Computed values

According to r2SCAN+rVV10, Sn(NMe2)4 adsorbed on bare Ru(0001) (not dissociated, surface concentration 0.99E14 cm-2) (remark: partly dissociated, with a bond stretched by over 18%; at best metastable, as a reacted form is lower in r2SCAN+rVV10) has an adsorbate net charge from Bader analysis of -0.38 e and an adsorbate-induced work-function shift, Δφ of -1.16 eV. According to rev-vdW-DF2, Ir(211) with adsorbed cyclo-CH(O)CHCHCHCHCH has a q<sub>ads</sub> (Bader) of -0.44 e, a work function change upon adsorption at one adsorbate per 1.09 nm² of -0.92 eV and a top harmonic vibrational frequency of the adsorbed species of 3087 cm⁻¹. At the r2SCAN+rVV10 level, pyridine adsorbed on bare monoclinic HfO2(001) (not dissociated, surface concentration 0.95E14 cm-2) (remark: the surface is metastable, as it has a lower form; a bond of the surface opens) shows an adsorbate net charge from Bader analysis of 0.09 e and a vacuum-level change caused by the adsorbate of -1.13 eV. At the r2SCAN+rVV10 level, Ti(OiPr)4 adsorbed on fluorinated wurtzite ZnO(10-10), with 11.9 F per nm² (not dissociated, surface concentration 0.50E14 cm-2) (remark: the surface is metastable, as it has a lower form; a bond of the surface opens) shows an adsorbate net charge from Bader analysis of 0.23 e and a vacuum-level change caused by the adsorbate of -1.60 eV. At the rev-vdW-DF2 level, CH<sub>3</sub>N adsorbed on the Si-terminated (10-11) surface of hexagonal MoSi<sub>2</sub> shows a q<sub>ads</sub> (Bader) of -1.38 e, a work function change upon adsorption at one adsorbate per 1.07 nm² of -0.41 eV and a top harmonic vibrational frequency of the adsorbed species of 3009 cm⁻¹. At the r2SCAN+rVV10 level, adsorbed H<sub>2</sub> on amorphous Al<sub>2</sub>O<sub>3</sub> at an OH coverage of 7.2 groups per nm² (not dissociated, surface concentration 0.90E14 cm-2) (remark: one small patch, and a learned potential made the glass; the surface is metastable, as it has a lower form) shows an adsorbate net charge from Bader analysis of -0.01 e and a vacuum-level change caused by the adsorbate of -0.03 eV. According to rev-vdW-DF2, SiH3SiH2SiH2 adsorbed on Si-terminated NiSi2(111) (remark: some starts fell apart, so it may be short-lived) has a q<sub>ads</sub> (Bader) of 0.06 e, a work function change upon adsorption at one adsorbate per 1.15 nm² of -0.04 eV and a top harmonic vibrational frequency of the adsorbed species of 2147 cm⁻¹. According to rev-vdW-DF2, CH<sub>3</sub>C(CH<sub>2</sub>)N(ads) on Mo(110) has a q<sub>ads</sub> (Bader) of -1.20 e, a work function change upon adsorption at one adsorbate per 1.12 nm² of -0.49 eV and a top harmonic vibrational frequency of the adsorbed species of 3021 cm⁻¹. At the r2SCAN+rVV10 level, EtCpH adsorbed on bare Cu(111) (not dissociated, surface concentration 1.14E14 cm-2) shows an adsorbate net charge from Bader analysis of -0.04 e and an adsorbate-induced work-function shift, Δφ of -1.31 eV. At the r2SCAN+rVV10 level, BH3 adsorbed on bare Rh(111) (coverage 1.01 per nm², intact) shows an adsorbate net charge from Bader analysis of -0.06 e and an adsorbate-induced work-function shift, Δφ of -0.18 eV. At the rev-vdW-DF2 level, the SiI<sub>2</sub>OC(CH<sub>3</sub>)(CHC(CH<sub>3</sub>)(O)) adsorbate on the Si-terminated PtSi(011) slab (bulk lattice constants b < a < c) shows a q<sub>ads</sub> (Bader) of -1.20 e, a work function change upon adsorption at one adsorbate per 1.58 nm² of -0.42 eV and a top harmonic vibrational frequency of the adsorbed species of 3076 cm⁻¹. According to rev-vdW-DF2, SiN(CH3)2 adsorbed on Ru/Si-terminated CsCl-type RuSi(110) has a q<sub>ads</sub> (Bader) of 0.60 e, a work function change upon adsorption at one adsorbate per 0.97 nm² of -1.06 eV and a top harmonic vibrational frequency of the adsorbed species of 3014 cm⁻¹. At the r2SCAN+rVV10 level, octafluorocyclobutane adsorbed on hydroxylated hexagonal La2O3(0001), with 10.0 OH per nm² (not dissociated, surface concentration 0.83E14 cm-2) (remark: one of several forms of this termination; the surface is metastable, as it has a lower form; a bond of the surface opens) shows an adsorbate net charge from Bader analysis of -0.06 e and a vacuum-level change caused by the adsorbate of 0.23 eV. At the r2SCAN+rVV10 level, H<sub>2</sub> adsorption on TiN(111) carrying a complete O overlayer in the positions of the next N plane (not dissociated, surface concentration 1.08E14 cm-2) (remark: an idealized termination) shows an adsorbate net charge from Bader analysis of 0.00 e and an adsorbate-induced work-function shift, Δφ of -0.01 eV. At the r2SCAN+rVV10 level, AsH3 adsorbed on dried amorphous SiO2, with strained, exposed Si and 1.4 free OH per nm² (coverage 0.69 per nm², intact) (remark: one small patch, and a learned potential made the glass; the surface is metastable, as it has a lower form) shows an adsorbate net charge from Bader analysis of 0.12 e and a vacuum-level change caused by the adsorbate of -0.71 eV. At the r2SCAN+rVV10 level, TaCl<sub>5</sub>(ads) on β-Si<sub>3</sub>N<sub>4</sub>(0001), surface termination 6.0 OH/nm² + 6.0 NH/nm² (not dissociated, surface concentration 0.67E14 cm-2) (remark: the surface is metastable, as it has a lower form; a bond of the surface opens) shows an adsorbate net charge from Bader analysis of -0.15 e and a vacuum-level change caused by the adsorbate of 0.65 eV.